Crystal	Theory	Calculated density [g/cm3]	observed
bcc Na	PBEsol	1.052	density = 971 kg/m³ (293 K)